ZnGeN2 [I-42d], (110) surface, 8.0 Å film / HSE / mean nearest-neighbour (NN) spacing: 1.854 Å / slab thickness between the outermost nuclei: 6.870 Å / separation of the closest pair of atoms: 1.736 Å
Sr₃MgIn₂(110) surface [P4/mmm], 5.7 Å thick / r²SCAN / mean nearest-neighbour (NN) spacing: 3.428 Å / slab thickness between the outermost nuclei: 3.545 Å / separation of the closest pair of atoms: 3.420 Å
CaY2As2 [P4/mbm], (100) surface, 11.6 Å film / r²SCAN / mean nearest-neighbour (NN) spacing: 2.854 Å / slab thickness between the outermost nuclei: 10.07 Å / separation of the closest pair of atoms: 2.798 Å
In₂AlP₃(010) surface [Cm], 6.1 Å thick / HSE / mean nearest-neighbour (NN) spacing: 2.414 Å / slab thickness between the outermost nuclei: 4.553 Å / separation of the closest pair of atoms: 2.332 Å
Ta₄Mo₃(11-20) surface [R3m], 6.8 Å thick / r²SCAN / mean nearest-neighbour (NN) spacing: 2.711 Å / slab thickness between the outermost nuclei: 4.680 Å / separation of the closest pair of atoms: 2.660 Å
LaIrGeN(100) surface [P4/nmm], 10.1 Å thick / r²SCAN / mean nearest-neighbour (NN) spacing: 2.136 Å / slab thickness between the outermost nuclei: 8.632 Å / separation of the closest pair of atoms: 1.895 Å
PtNiAgAl₃(11-20) surface [P3m1], 8.6 Å thick / r²SCAN / mean nearest-neighbour (NN) spacing: 2.460 Å / slab thickness between the outermost nuclei: 7.316 Å / separation of the closest pair of atoms: 2.325 Å
RhNiCuZn(110) surface [F-43m], 6.1 Å thick / r²SCAN / mean nearest-neighbour (NN) spacing: 2.464 Å / slab thickness between the outermost nuclei: 4.260 Å / separation of the closest pair of atoms: 2.404 Å
Zr₃RuFe₂(101) surface [P4/mmm], 12.0 Å thick / GGA-PBEsol / mean nearest-neighbour (NN) spacing: 2.619 Å / slab thickness between the outermost nuclei: 10.83 Å / separation of the closest pair of atoms: 2.465 Å
SrZnGa₂(001) surface [Cmcm], 10.1 Å thick / r²SCAN / mean nearest-neighbour (NN) spacing: 2.751 Å / slab thickness between the outermost nuclei: 9.178 Å / separation of the closest pair of atoms: 2.550 Å
VNiGe [P21/m], (010) surface, 8.1 Å film / r²SCAN / mean nearest-neighbour (NN) spacing: 2.357 Å / slab thickness between the outermost nuclei: 6.319 Å / separation of the closest pair of atoms: 2.328 Å
BaMg₂Ga₆(100) surface [Immm], 6.5 Å thick / r²SCAN / mean nearest-neighbour (NN) spacing: 2.643 Å / slab thickness between the outermost nuclei: 4.683 Å / separation of the closest pair of atoms: 2.417 Å
Au₃Ag(11-20) surface [P-6m2], 4.3 Å thick / r²SCAN / mean nearest-neighbour (NN) spacing: 2.802 Å / slab thickness between the outermost nuclei: 2.805 Å / separation of the closest pair of atoms: 2.781 Å
VCo₃Ni₄(100) surface [I4/mmm], 5.2 Å thick / r²SCAN (remark: doubtful) / mean nearest-neighbour (NN) spacing: 2.424 Å / slab thickness between the outermost nuclei: 3.599 Å / separation of the closest pair of atoms: 2.394 Å
Hf5S5Se3Te2 [Cm], sheet, 2 layers / HSE06+D3 / mean nearest-neighbour (NN) spacing: 2.598 Å / vertical height h between the lowest and highest atoms: 9.726 Å / average spacing between adjacent layers: 6.421 Å
Nb₂Rh₅Pt₅(100) surface [C2/m], 5.2 Å thick / r²SCAN / mean nearest-neighbour (NN) spacing: 2.641 Å / slab thickness between the outermost nuclei: 4.792 Å / separation of the closest pair of atoms: 2.593 Å